{"formula": "amorphous InGaZnO4 generated with a cooling rate of 270 K/ps", "case": "O atom (bonded to 1 In, 2 Ga and 1 Zn; to 1 In, 1 Ga and 1 Zn without the defect; 2.71 Å from the defect) at an O vacancy holding two H (charge 0; as two H on metals; the missing O was bonded to 1 In, 1 Ga and 2 Zn; nearest metals Ga at 1.9 Å, Zn at 2.1 Å, Zn at 3.1 Å, In at 3.3 Å and In at 3.4 Å)", "xc": "r2SCAN meta-GGA", "remark": "not checked against measurements; a learned potential made the glass; includes a lasting rearrangement of the glass; with the core hole its sign may differ", "initial-state O 1s core-level shift (CLS) from the mean O binding energy in the defect-free film [eV]": 0.03, "initial-state O 1s core-level binding energy shift relative to the same atom in the defect-free structure [eV]": -0.19}
{"formula": "cubic rocksalt (B1) GaN with 41.7% indium substitution on the cation sublattice", "case": "zero external stress, random alloy modelled by one Ga28In20N48 SQS", "xc": "DFT-LDA", "remark": "the same calculation in r2SCAN+rVV10 missed its lab check", "relative energy (wurtzite phase = 0) [meV per formula unit]": 670.0}
{"formula": "Σ13(431)[-111] STGB in bcc W", "xc": "RPBE", "remark": "not checked against measurements", "interfacial work of separation [J/m²]": 4.35}
{"formula": "otherwise H-terminated Si(001)-(2×1)", "case": "reaction CH2CH(CH3)2* → H* + CH2C(CH3)2(g) (β-hydride elimination; the group's β H atom goes to the Si atom that bore the alkyl) at the two atoms of one dimer (Si-CH2CH(CH3)2 and Si-H), cell area 2.36 nm²", "xc": "HSE06-D3(BJ)//r2SCAN+rVV10", "remark": "not checked against measurements", "reaction energy to the separated products [eV]": 1.60, "reaction energy (to the adsorbed products, before desorption) [eV]": 1.35, "desorption energy of the gaseous byproduct [eV]": 0.25}
{"formula": "NiCl(C2H4)⁺ formation from gas-phase NiCl2(C2H4) (e⁻ + NiCl2(C2H4) → NiCl(C2H4)⁺ + Cl + 2e⁻)", "xc": "PBE0-D3(BJ)//ωB97X-D3(BJ)", "remark": "not checked against measurements", "thermodynamic threshold energy at 0 K [eV]": 11.24}
{"formula": "the aqueous reaction HF + Si(GeH3)(OSiH3)3 → SiF(OSiH3)3 + GeH4", "case": "undissociated molecules at 1 mol/L in pure water, no explicit solvent", "xc": "DLPNO-CCSD(T)/CBS//B3LYP-D4 plus ωB97M-V/SMD solvation", "remark": "checked against only a few measurements; the continuum hydrates HF too weakly", "free energy of reaction ΔGr (T = 25 °C) [kJ/mol]": -141.5}
{"formula": "cubic HfRh3", "sg": "Pm-3m, cubic", "xc": "r2SCAN + spin-orbit coupling + Boltzmann transport", "remark": "the same calculation in r2SCAN missed its lab check", "carrier mean free path of the electrons at 295 K, as the ρλ product over the electron-phonon resistivity [nm]": 6.41, "current-weighted electron MFP at 295 K [nm]": 7.82}
{"formula": "gas-phase dissociative ionization e⁻ + Te(vinyl)Cl → Te(vinyl)⁺ + Cl + 2 e⁻", "xc": "PBE0-D3(BJ)//ωB97X-D3(BJ)", "remark": "not checked against measurements", "thermodynamic threshold energy at 0 K [eV]": 10.83}
{"formula": "monoclinic Al7BN8", "sg": "Cm, monoclinic", "case": "Ge-for-Al substitution, atomically ordered alloy, substitution at the 4b Wyckoff site, 4 neighbouring N atoms, average site–N distance 1.88 Å", "xc": "HSE06 hybrid DFT", "remark": "a charge may not be stable; the carriers may be the host's own; the host's gap may be too narrow; this method missed its lab check", "(-/2-) double acceptor level above the valence band [eV]": 5.04, "(-/2-) double acceptor level below the conduction band [eV]": 0.01}
{"formula": "SrZnSb2", "sg": "Pnma", "case": "r2SCAN structure, axes b < c < a", "xc": "HSE06 hybrid DFT", "remark": "without dispersion, so weakly bound layers or chains may lie too far apart; its Fermi surface is small, so slight doping could change this greatly", "⟨vF⟩ [×10⁵ m/s]": 5.91}
{"formula": "RuAl", "sg": "Pm-3m", "case": "He migration by the interstitial mechanism, at the highest saddle for diffusion in three dimensions, He next to 1 Ru and 2 Al", "xc": "r2SCAN meta-GGA", "lower local-mode energy ħω_⊥ of helium transverse to the path (frozen host) [meV]": 62, "vibrational quantum of He for the higher of two modes orthogonal to the reaction coordinate (rigid host) [meV]": 125}
{"formula": "the reaction Al(CH3CH(CH2)CH3)2(Cp)* → Al(CH3CH(CH2)CH3)2* + (Cp)* on Al-terminated Al3Ta(110)", "xc": "harmonic transition-state theory on r2SCAN+rVV10//rev-vdW-DF2", "remark": "the same calculation in rev-vdW-DF2 missed its lab check on barriers; the barrier may be too low, as DFT didn't follow the whole path", "lg(k_fwd/s⁻¹) at 200 °C": 11.4, "lg(k_fwd/s⁻¹) at 300 °C": 11.7, "lg(k_fwd/s⁻¹) at 400 °C": 11.8, "log10 of the site-normalized backward rate constant in s⁻¹ at unit coverages, 300 °C": 4.9, "log₁₀ of the surface reaction probability per collision from the gas phase at 300 °C": 0.0}
{"formula": "perovskite polymorph of SrTiO3", "case": "(110) film at -2% biaxial strain, space group Imm2, pseudocubic axes a ≤ b, single domain at 0 K and fixed strain", "xc": "DFT (PBEsol)", "remark": "the same calculation in r2SCAN+rVV10 missed its lab check; functionals disagree on whether it's polar; seems to include a switch that may be irreversible; the cell is polar, so this may be a frozen ferroelectric's response; omits the quantum motion that keeps real SrTiO3 non-polar", "out-of-plane dielectric constant between fields of ±1 MV/cm": 267, "induced polarization along the film normal at E = 1 MV/cm (stiffer bias polarity) [μC/cm2]": 11.90, "dielectric energy storage density under 1 MV/cm perpendicular to the film for the stiffer field sign [J/cm³]": 4.71}
{"formula": "one Cr atom on a free-standing trigonal-prismatic (1H) MoSe2 monolayer with two adjacent Se top-bottom pairs missing", "case": "transition state for permeation through the layer", "xc": "r2SCAN+rVV10", "E_def(sheet) [eV]": 1.23}
{"formula": "second intermediate in the aqueous cleavage of the Si-N bond of SiF-NH at a corner of the cage Si4(NH)6, whose other corners bear H (a cluster model of silicon nitride) by OH⁻", "case": "3 further explicit waters, etchant at 1 mol/L, associative path; at this point: adduct", "xc": "ωB97M-V/SMD//B3LYP-D4", "Wiberg bond index of the Si–N bond to the leaving group": 0.40, "intrinsic atomic orbital (IAO) charge on the Si center [e]": 1.80, "leaving N atom charge (IAO) [e]": -0.98, "Si–O Wiberg index for the newly created bond": 0.73}
{"formula": "trigonal Te", "sg": "P3_121, trigonal", "case": "Al at an interstitial site, atoms exchanged with reservoirs of the pure elements", "xc": "r2SCAN+rVV10 with HSE06 band edges", "remark": "an unsure finite-size correction; a lower state may be missing; not checked against measurements", "E_form (EF at midgap) [eV]": 0.70, "equilibrium charge state for a mid-gap Fermi level [e]": 1}
{"formula": "the reaction Mo(N(CH3)2)3* → Mo(N(CH3)2)2* + N(CH3)2* on Si-terminated tetragonal MoSi2(112)", "xc": "optB88-vdW//rev-vdW-DF2", "remark": "this method puts whole depositions too far uphill", "reaction energy at infinite separation of the adsorbed species [eV]": -0.99}
{"formula": "hydroxylated α-cristobalite SiO2(101) (single silanols, 4.9 OH/nm²)", "case": "band of the symmetric C-H stretch of CH2 bonded to two C (mixed with the symmetric C-H stretch of CH3 bonded to C; one mode per cell) at the reacting site after the step O-H* + Si(nPr)Cl3 → O-Si(nPr)Cl2* + HCl, 1.6 nm² surface cell", "xc": "r2SCAN+rVV10", "remark": "not checked against measurements; the product may have lower forms", "surface-normal component of the infrared intensity per cell [km/mol]": 8.7}
{"formula": "cubic Ge", "sg": "Fd-3m, cubic", "case": "aluminum replacing germanium at the intrinsic stacking fault on the (111) plane, q = 0, including its carrier, as in heavily doped material", "xc": "PBEsol on rescaled r2SCAN geometries (VASP)", "remark": "not checked against measurements", "segregation energy at the site closest to the fault plane (negative = bound) [eV]": -0.046}
{"formula": "Cu3Au-type TiIr3", "case": "crystal structure from r2SCAN", "xc": "r2SCAN + Boltzmann transport with a constant mean free path", "remark": "this method missed its lab check", "normal Hall coefficient at 295 K (low field, negative for n-type conduction) [×10⁻¹⁰ m³/C]": 1.78}
{"formula": "Cu2O(100) with 5.6 bridging OH per nm² (a model of copper's native oxide)", "case": "reaction O-H* + MoOCl4 → O-MoOCl3* + HCl, 1.43 nm² cell, gas at 10 Pa", "xc": "transition-state theory on rev-vdW-DF2//r2SCAN+rVV10", "remark": "this method missed its lab check on sticking probabilities; a spin crossing wasn't calculated; with estimated vibrations", "log kb (base 10, backward reaction, s⁻¹) at 250 °C": 11.7, "log10 of the reaction probability per surface collision at 250 °C": 0.0}
{"formula": "wurtzite AlN with Zr on 12.5% of the cation sites and compensating vacancies on 4.17% of the cation sites", "case": "stress-free, one quasi-random Al40Zr6N48 cell", "xc": "DFT-LDA", "ε11^S (static, ⊥ c)": 9.26, "static dielectric constant parallel to c at constant strain, ε∥^S": 14.13}
{"formula": "amorphous phase of In-Ga-Zn-O with 10:1:1 cation stoichiometry", "case": "In atom (bonded to 6 O; 3.98 Å from the defect) at interstitial H (charge -1; as a hydroxyl; nearest metals Zn at 2.5 Å, In at 2.6 Å, In at 2.7 Å, In at 3.4 Å and In at 3.6 Å)", "xc": "LAK on r2SCAN geometries", "remark": "such values missed their lab check, which had only other elements; a learned potential made the glass; it may ionize in a larger cell; metals trap two of the electrons, and in HSE06 such forms are almost never as stable as charge +1; includes a lasting rearrangement of the glass", "C_Q (e²qQ/h) of ¹¹⁵In [MHz]": -250}
{"formula": "SiHCH2CHCH2/CoSi(100) with mixed Co/Si termination", "xc": "rev-vdW-DF2", "remark": "this method missed its lab check", "E_f [CH4(g)/SiH4(g)/H2(g) reference] [eV]": 1.02}
{"formula": "gas-phase reaction SnI4 + H2O → SnI3(OH) + HI", "xc": "PBE0-D3(BJ)", "remark": "not checked against measurements", "enthalpy change of the reaction at 298 K [kJ/mol]": 92.3, "molar reaction entropy Δ_rS_m at 298 K and 1 bar [J/(mol K)]": 33}
{"formula": "hafnium-doped R3m InGaZnO4 with a dopant concentration of 3.1×10²¹ cm⁻³ (25% of the indium sites)", "case": "crystalline, Ga and Zn in distinct layers, ordered neutral dopants, lattice constants fixed at pristine r2SCAN values, SOC neglected", "xc": "TASK on r2SCAN geometries", "remark": "not checked against measurements", "εF − εc for the undoped host with a jellium background at matched electron concentration [eV]": 1.933}
{"formula": "gaseous Bi(NMe2)3", "case": "name: tris(dimethylamido)bismuth", "xc": "ωB97M-V//ωB97X-D3(BJ)", "contribution of bismuth 6p atomic orbitals to the molecular orbital holding the excess electron in the relaxed anion [%]": 67, "contribution of nitrogen 2p atomic orbitals to the molecular orbital holding the excess electron in the relaxed anion [%]": 23, "contribution of hydrogen 1s atomic orbitals to the molecular orbital holding the excess electron in the relaxed anion [%]": 4, "r.m.s. radius of the attached electron's orbital in the geometry-optimised anion [Å]": 2.2}
{"formula": "the gas-phase ion-pair formation e⁻ + ZrF2Cl2 → ZrFCl2⁺ + F⁻ + e⁻", "xc": "B2GP-PLYP-D3(BJ)//ωB97X-D3(BJ)", "remark": "not checked against measurements", "thermodynamic threshold energy at 0 K [eV]": 11.10}
{"formula": "gas-phase dissociative electron attachment e⁻ + SbCl2(OEt) → SbCl2⁻ + OEt", "xc": "B2GP-PLYP-D3(BJ)//ωB97X-D3(BJ)", "remark": "not checked against measurements; a ground state's spin is unsure; a structure keeps a stray imaginary mode", "thermodynamic threshold energy at 0 K [eV]": 1.35}
{"formula": "wet-etch reaction in which aqueous H2F3⁻ breaks the Ge-Ge bond of germanium modeled as a GeH2(GeH3)-GeH3 cluster", "case": "direct mechanism with no adduct intermediate, 3 additional explicit waters, etchant concentration 1 mol/L", "xc": "LC-ωPBE-D3(BJ)/SMD//B3LYP-D4", "remark": "this method missed its lab check; ωB97M-V's barriers for Ge and SiGe are far above those from measured etch rates", "Δ‡G at 25 °C (greatest increase from the reactants or any preceding local minimum) [kJ/mol]": 162.9, "log10 of the pseudo-first-order Eyring rate constant per bond in s⁻¹ at 25 °C and 1 mol/L etchant": -15.7}
{"formula": "an extra La atom in hydrogenated amorphous silicon carbonitride (SiCN:H) with 39% H", "case": "charge +1, mean over cells", "xc": "r2SCAN meta-GGA", "remark": "not checked against measurements; the glass is a bond-switching model; a lower path may be missing", "barrier to diffuse 10 Å from its lowest-energy site [eV]": 4.14}
{"formula": "Ga–O bond cleavage in Ga(OH)2(H2O)-OGa(OH)2(H2O) (a cluster model of Ga2O3) by Cl⁻ in aqueous solution", "case": "3 extra explicit H2O, [etchant] = 1 M, incoming ligand coordinates to the metal first", "xc": "ωB97M-V/C-PCM//B3LYP-D4", "remark": "this method missed its lab check; includes the metal's uptake of water; the metal may hold too few waters; forms with a further bridge, which can be much lower, were left out", "G(reactant complex) − G(separated reactants) at 25 °C [kJ/mol]": -14.4, "free energy of TS1 (Ga–Cl formation with H transfer) relative to the isolated reactants at 25 °C [kJ/mol]": -4.4, "Gibbs free energy of the intermediate (bond intact, new non-water ligand on the metal) relative to the separated reactants at 25 °C [kJ/mol]": -21.2, "Gibbs free energy of TS2 (Ga–O bond cleavage) relative to the separated reactants at 25 °C [kJ/mol]": -2.0, "G(product complex) − G(separated reactants) at 25 °C [kJ/mol]": -3.5}